A slab cut parallel to the (110) plane of gallium arsenide GaAs (about 10 Å thick, with Sb for the outermost As) was studied in rev-vdW-DF2, where its valence band maximum below the vacuum level equals 4.6 eV.